Simulation summary

Crystal; Space group; System; Functional; Remark; Result
Sc3Cu4Ge4; Immm; Li substituting for Cu, 12.5% Li; OFR2; -; density of states within about 0.4 eV of the Fermi level 0.255 states/eV per atom
La4Sb3O4; C2, No. 5; neutral Va_Sb (8-fold site), supercell size: 33 atoms; DFT-r2SCAN; doubtful: the average over energy may be far from the value at the Fermi level itself, and can even change the other way; density of states within about 0.4 eV of the Fermi level 0.142 states/eV per atom
CrMo2C2; C2/m; -; r2SCAN+rVV10; -; "density of states within about 0.4 eV of the Fermi level 0.524 states/eV per atom; spin polarisation near the Fermi level 0.36 %; largest spin moment on one atom 2.093 μB"
GaCoRuGe; F-43m, No. 216; Sn_Ga, 1 out of 8; DFT-r2SCAN; -; density of states within about 0.4 eV of the Fermi level 0.530 states/eV per atom
Mo4NbTaP6; P-6m2, No. 187; -; r2SCAN+SOC; -; density of states within about 0.4 eV of the Fermi level 0.430 states/eV per atom
Mo3Nb2Ti; P4/mmm, No. 123; -; optB88-vdW; -; density of states within about 0.4 eV of the Fermi level 1.044 states/eV per atom
Zr2Hf4CN5; C2/m, No. 12; P_N (site 2 of 3), 1 out of 15; DFT-PBEsol; -; density of states within about 0.4 eV of the Fermi level 0.294 states/eV per atom
In2Ag8Mg; C2/m, No. 12; -; OFR2; -; density of states within about 0.4 eV of the Fermi level 0.282 states/eV per atom
SnSc2N; P6_3/mmc, No. 194; neutral Sn_i, supercell size: 32 atoms; v2-sregTM; -; density of states within about 0.4 eV of the Fermi level 0.388 states/eV per atom
Cu3Pt2; C2/m, No. 12; -; DFT-PBEsol; -; density of states within about 0.4 eV of the Fermi level 0.627 states/eV per atom
ZrIrAs; P31m; neutral As-on-Ir antisite, 27-atom cell; DFT-HSE06; -; density of states within about 0.4 eV of the Fermi level 0.338 states/eV per atom
InCoRhSc; F-43m, No. 216; Ag_In, 1 out of 8; DFT-HSE06; -; density of states within about 0.4 eV of the Fermi level 0.209 states/eV per atom